Simulation summary

At the r2SCAN+U level, cobalt iodate (P21, No. 4) shows a phonon mean free path at 50% cumulative lattice thermal conductivity at 300 K (BTE, r2SCAN+U) of 22.8 nm and a four-phonon contribution to the total scattering rate of heat-carrying phonons at 300 K (BTE, r2SCAN+U) of 8.3 %.
At the r2SCAN+U level, Mn3Mg2O8 (P63mc, No. 186) shows a phonon mean free path at 50% cumulative lattice thermal conductivity at 300 K (BTE, r2SCAN+U) of 73.6 nm and a four-phonon contribution to the total scattering rate of heat-carrying phonons at 300 K (BTE, r2SCAN+U) of 2.0 %.
According to r2SCAN+U, FePO4·H2O (C2/c) has a phonon mean free path at 50% cumulative lattice thermal conductivity at 300 K (BTE, r2SCAN+U) of 22.4 nm and a four-phonon contribution to the total scattering rate of heat-carrying phonons at 300 K (BTE, r2SCAN+U) of 13.9 %.
At the r2SCAN+U level, InMoO3 (P-1) shows a phonon mean free path at 50% cumulative lattice thermal conductivity at 300 K (BTE, r2SCAN+U) of 29.7 nm and a four-phonon contribution to the total scattering rate of heat-carrying phonons at 300 K (BTE, r2SCAN+U) of 12.8 %.